First-principles data

1. Sr3LaRuZnO8 (space group Amm2), +1.6% biaxial strain in the (100) plane, other dimensions held: HSE06 theoretical VBM–CBM gap 2.46 eV
2. SrAuSeF (space group P4/nmm): PBEsol+U theoretical VBM–CBM gap 0.25 eV
3. RhPd3Cu4 (space group I4/mmm, #139): r2SCAN theoretical VBM–CBM gap 0.00 eV
4. Lu2Bi4O9 (space group C2, #5), lattice parameters set to La2Bi4O9 values: HSE12s theoretical VBM–CBM gap 2.56 eV
5. Cs2NaLi2Br5 (space group P1), +3% uniaxial strain along [100], other dimensions held: evGW0@r²SCAN theoretical VBM–CBM gap 7.08 eV
6. C16H11BrO (space group P1): rVV10 theoretical VBM–CBM gap 2.09 eV
7. W3Hf2Ta3C8 (space group P2/m, #10), lattice parameters set to Cr3Hf2Ta3C8 values: HSE06 theoretical VBM–CBM gap 0.00 eV
8. InAl5P2As4 (space group P3m1, #156), under 1 GPa: DD-RSH-CAM theoretical VBM–CBM gap 1.36 eV
9. MgTlO6I (space group P312, #149): PBEsol (remark: doubtful: two programs disagree under PBEsol) theoretical VBM–CBM gap 0.30 eV
10. Ag6PO5Br (space group F-43m, #216): SG4 theoretical VBM–CBM gap 0.00 eV
11. Cu3AgTiTe4 (space group I222), -2.4% biaxial strain in the (001) plane, other dimensions held: HSE06 theoretical VBM–CBM gap 1.45 eV
12. NiPdPt6Ge4 (space group Pm): optPBE-vdW theoretical VBM–CBM gap 0.00 eV
13. Cd4MnS4Se (space group I-4, #82), (110)-layered antiferromagnetic order: PBEsol theoretical VBM–CBM gap 0.66 eV
14. La6Bi3PTe2 (space group C2/m): HSE12 theoretical VBM–CBM gap 0.00 eV
15. RbAuC2 (space group P4/mmm, #123): SOGGA11 (remark: doubtful: it relaxed to a cell whose proportions differ from the given one's by over 8%) theoretical VBM–CBM gap 2.70 eV
16. stannite-type Cu2CdSiTe4: HSE06 theoretical VBM–CBM gap 1.31 eV